L11 NiCu
functional: LAK
enthalpy of formation: 0.06 eV per atom

CsCl-type MgRh (Pm-3m)
functional: DFT (PBEsol)
remark: without LO-TO splitting
highest-frequency Γ mode without LO–TO splitting: 287 cm-1

Al₂PBi (R3̄m, rhombohedral), +2.4% biaxial strain in (0001), no Poisson relaxation
functional: DFT (PBE)
remark: doubtful: it includes the strain energy of another functional's geometry
elastic strain energy: -2.079 meV per atom

TaSbO₅ (Pmmm, orthorhombic)
functional: HSE03
remark: doubtful: it includes the strain energy of another functional's geometry
energy per atom referenced to the Pmma atomic arrangement: 15.57 meV per atom

MnFeNi₆ (P4/mmm, tetragonal)
functional: DFT (PBEsol)
electronic density of states near the Fermi level (within about 0.2 eV): 0.760 states/eV per atom
spin polarisation of the electronic states near the Fermi level: -32.84 %
highest spin moment of any atom: 3.211 Bohr magnetons

Bi2Se (P-3m1), -0.5% biaxial strain in the (0001) plane
functional: GFN1-xTB (tight binding)
remark: doubtful: it relaxed to a cell whose proportions differ from the given one's by over 8%
elastic strain energy: 0.240 meV per atom
⟨σ_∥⟩ (tension positive): -0.203 GPa

HfNbTi2O8 (P-4m2)
functional: LAK
total magnetic moment per atom: 0.08 μ_B/atom

HfTa₂Nb₂N₅ (I4mm, tetragonal)
functional: DFT (PBEsol)
remark: without LO-TO splitting
highest-frequency Γ mode without LO–TO splitting: 618 cm-1

C1b MnPtSb
functional: CHGNet 0.3.0 (machine-learned potential)
C11: 85.88 GPa
C12: 82.67 GPa
C44: -5.93 GPa

ordered Ta₀.₂₅Nb₀.₇₅ (Fm3̄m, cubic)
functional: DFT (PBE)
lowest zone-center optical phonon frequency (negative if imaginary): 138.0 cm-1

MoSTe (P3m1, trigonal), +2.4% biaxial strain in (0001), no Poisson relaxation
functional: PBE+D3(BJ)
avg. NN distance r_NN: 2.556 angstrom
shortest Mo–neighbor distance in the first coordination shell: 2.434 angstrom
d_max from Mo to its first coordination shell: 2.726 angstrom

PbMnSe2 (I41/amd)
functional: DFT (PBEsol)
remark: doubtful: it includes the strain energy of another functional's geometry
enthalpy of formation: -0.43 eV per atom